DFT results

- AlP0.875Sb0.125/Hg0.125Mg0.875S on Ge(110): HSE06 + spin-orbit coupling (remark: this method failed a lab check: barrier for electrons) electron barrier from the first layer into the second -0.0607 eV
- ZnTe–MgSe heterointerface grown on ZnTe(110): HSE06 + spin-orbit coupling electron barrier from the first layer into the second -0.399 eV, hole barrier from the first layer into the second 1.64 eV, calculated first layer's gap 1.99 eV, calculated second layer's gap 3.23 eV
- β-Al0.75In0.5Ga0.75O3–β-Ga2O3 heterointerface grown on β-In0.25Ga1.75O3(001): a dielectric-dependent hybrid + spin-orbit coupling electron barrier from the first layer into the second -0.149 eV, calculated first layer's gap 4.94 eV, calculated second layer's gap 4.80 eV
- Ge/In0.1875Al0.0625Ga0.75As on Ge(110): HSE06 + spin-orbit coupling (remark: this method failed a lab check: barrier for electrons) electron barrier from the first layer into the second -0.0849 eV